Calculated properties

clean (110) surface of tungsten, reaction [C4H9S]* + SiH(NMe2)3 → NMe2* + [C4H9S]SiH(NMe2)2 (SiH(NMe2)3 = tris(dimethylamino)silane) at a full inhibitor layer of butanethiol (bound by BuSH → C4H9S* + ½ H2; 6.1 per nm²), less one molecule per cell,, 1.48 nm² surface unit cell, gas-phase pressure of 10 Pa by transition-state theory on r2SCAN+rVV10 (remark: not checked against measurements; from a constrained structure, not a true saddle; the reference layer relaxed to a lower form; with estimated vibrations) → log10 of the frequency factor for reaction of the adsorbed molecule in s⁻¹ at 250 °C 10.3, log10 of the first-order rate constant for reaction of the adsorbed species, in s⁻¹, at 250 °C -32.0
amorphous SiO2 with a methylated surface, used as a model of SiOCH, having 2.8 Si-CH3 and 1.4 OH per square nanometer, reaction O-H* + CCTBA → O-Co2(CO)6(C6H10·H)* (CCTBA = dicobalt hexacarbonyl tert-butylacetylene), 1.45 nm² surface unit cell, gas-phase pressure of 10 Pa by transition-state theory on r2SCAN+rVV10 (remark: this method missed its lab check on sticking probabilities; a lower path may exist; one patch of a glass that a learned potential made; the slab may have a lower form; with estimated vibrations) → log10 of the frequency factor for reaction of the adsorbed molecule in s⁻¹ at 250 °C 11.4, log10 of the first-order rate constant for reaction of the adsorbed species, in s⁻¹, at 250 °C -8.3